compound; symmetry; system; theory; remark; result
ZnHfN₂; I4̄2d, #122; +2.4% biaxial (001) strain at constant perpendicular cell length; DFT-PBEsol; -; "energy relative to the unstrained cell 14.18 meV/atom; mean in-plane stress, positive in tension 6.790 GPa"
rock-salt gallium(III) nitride; Fm3̄m, #225; (111) in-plane biaxial strain of -1%; MS2; -; "energy relative to the unstrained cell 4.065 meV/atom; mean in-plane stress, positive in tension -6.393 GPa"
KBrCl₂; R3̄m, #166; +4.5% [11̄00]/[0001] shear strain; DFT (LDA); -; "energy relative to the unstrained cell -0.055 meV/atom; shear stress -0.023 GPa"
tetragonal BaO2; I4/mmm; +1.5% uniaxial strain along [110], other dimensions held; DFT-PBEsol; -; "energy relative to the unstrained cell 1.355 meV/atom; uniaxial stress, positive in tension 2.150 GPa"
MgHgSn₂As₃P; P1, #1; (001) in-plane biaxial strain of +0.75%; DFT (LDA); -; "energy relative to the unstrained cell 0.658 meV/atom; mean in-plane stress, positive in tension 0.535 GPa"
potassium lanthanum sulfide; R3̄m, #166; under uniaxial strain of +3% in the [11̄00] direction; revTPSS; -; "energy relative to the unstrained cell 5.363 meV/atom; uniaxial stress, positive in tension 2.010 GPa"
Mg₄SSe₃; Pm3̄m, #221; -1.5% [001] uniaxial strain, lateral dimensions fixed; DFT (LDA); -; "energy relative to the unstrained cell 2.089 meV/atom; uniaxial stress, positive in tension -2.328 GPa"
L10 CoPt; -; under uniaxial strain of +1% in the [001] direction; MEAM (force field); -; "energy relative to the unstrained cell 0.605 meV/atom; uniaxial stress, positive in tension 1.446 GPa"
PtNi₅; P6̄m2, #187; (0001) in-plane biaxial strain of +0.75%; PET-OMat-S (machine-learned potential); -; "energy relative to the unstrained cell 1.590 meV/atom; mean in-plane stress, positive in tension 2.817 GPa"
zinc-blende carborundum; -; (111) in-plane biaxial strain of +1.5%; DFT-PBEsol; -; "energy relative to the unstrained cell 8.310 meV/atom; mean in-plane stress, positive in tension 8.340 GPa"
BeHg3S2Se2; Fmm2; +2% biaxial strain in the (001) plane; vdW-DF-cx; -; "energy relative to the unstrained cell 2.990 meV/atom; mean in-plane stress, positive in tension 1.010 GPa"
Zn3In2O6; R3m; +1.5% biaxial strain in the (0001) plane; DFT-PBEsol; -; "energy relative to the unstrained cell 4.835 meV/atom; mean in-plane stress, positive in tension 3.944 GPa"
La3In2; Immm; -3.6% biaxial strain in the (010) plane, other dimensions held; PET-OMAD-S (machine-learned potential); -; "energy relative to the unstrained cell 26.44 meV/atom; mean in-plane stress, positive in tension -4.165 GPa"
InSbSeTe₂; C2/m, #12; under uniaxial strain of +3% in the [010] direction; optB88-vdW; -; "energy relative to the unstrained cell 4.018 meV/atom; uniaxial stress, positive in tension 1.362 GPa"
Rb2ZnGeSe4; I-42m; -1% biaxial strain in the (100) plane; PET-MAD-S 1.6 (machine-learned potential); -; "energy relative to the unstrained cell 1.234 meV/atom; mean in-plane stress, positive in tension -0.696 GPa"
LiLuC₂O₆; R3̄, #148; under uniaxial strain of +2.4% in the [0001] direction; DFT-PBEsol; -; "energy relative to the unstrained cell 1.407 meV/atom; uniaxial stress, positive in tension 1.786 GPa"
Si₄C₃Ge; I4̄2m, #121; under uniaxial strain of +1.6% in the [001] direction; DFT-PBEsol; -; "energy relative to the unstrained cell 2.157 meV/atom; uniaxial stress, positive in tension 3.565 GPa"
BaSr₃O₄; Pm3̄m, #221; (001) in-plane biaxial strain of -1%; DFT-r2SCAN; -; "energy relative to the unstrained cell 2.188 meV/atom; mean in-plane stress, positive in tension -1.967 GPa"
CsLiI₂; P4/nmm, #129; under uniaxial strain of +1.5% in the [001] direction; PET-OMat-S (machine-learned potential); -; "energy relative to the unstrained cell 0.571 meV/atom; uniaxial stress, positive in tension 0.267 GPa"
Be₂SeTe; I4̄2d, #122; (100) in-plane biaxial strain of +1.5%; OFR2; -; "energy relative to the unstrained cell 3.155 meV/atom; mean in-plane stress, positive in tension 1.714 GPa"
alpha-PbO2-type germanium oxide; Pbcn, #60; +4.5% [010]/[100] shear strain; r²SCAN+D3(BJ)-ATM; -; "energy relative to the unstrained cell 10.32 meV/atom; shear stress 8.040 GPa"
chalcopyrite CdSnAs2; I-42d; +3% uniaxial strain along [110]; HISS; doubtful: the k-mesh, or the interpolation on it, may be too coarse; "energy relative to the unstrained cell 6.818 meV/atom; uniaxial stress, positive in tension 2.448 GPa"
Zn₄OTe₃; P4̄3m, #215; (001) in-plane biaxial strain of +1.5%; DFT-r2SCAN; -; "energy relative to the unstrained cell 2.380 meV/atom; mean in-plane stress, positive in tension 1.067 GPa"
BeZn₃Te₄; P4̄3m, #215; (001) in-plane biaxial strain of +3%; TM; -; "energy relative to the unstrained cell 10.15 meV/atom; mean in-plane stress, positive in tension 1.980 GPa"
NaScPb₂O₆; R3, #146; (101̄0) in-plane biaxial strain of +0.5%; DFT-PBEsol; -; "energy relative to the unstrained cell 0.356 meV/atom; mean in-plane stress, positive in tension 0.854 GPa"
bismuth tribromide; C2/m, #12; (001) in-plane biaxial strain of -0.5%; r²SCAN+rVV10; -; "energy relative to the unstrained cell 0.165 meV/atom; mean in-plane stress, positive in tension -0.150 GPa"
2H-tungsten(IV) selenide; -; under uniaxial strain of -2% in the [0001] direction; DFT (LDA); -; "energy relative to the unstrained cell 1.604 meV/atom; uniaxial stress, positive in tension -1.294 GPa"
Ge5Si3; Cm; +1% biaxial strain in the (010) plane; DFT-r2SCAN; -; "energy relative to the unstrained cell 2.557 meV/atom; mean in-plane stress, positive in tension 1.863 GPa"
GeSi5; Imm2; -2.25% uniaxial strain along [010], other dimensions held; DFT-r2SCAN; -; "energy relative to the unstrained cell 6.465 meV/atom; uniaxial stress, positive in tension -4.528 GPa"
Si; Ia-3; +1.5% uniaxial strain along [001]; GFN1-xTB (tight binding); -; "energy relative to the unstrained cell 1.577 meV/atom; uniaxial stress, positive in tension 1.727 GPa"
chalcopyrite silver indium diselenide; I4̄2d, #122; (110) in-plane biaxial strain of +1.5%; AM05; -; "energy relative to the unstrained cell 2.900 meV/atom; mean in-plane stress, positive in tension 1.143 GPa"
thortveitite-type indium pyrosilicate; -; under uniaxial strain of -1% in the [001] direction; r²SCAN+D3(BJ); -; "energy relative to the unstrained cell 0.573 meV/atom; uniaxial stress, positive in tension -1.528 GPa"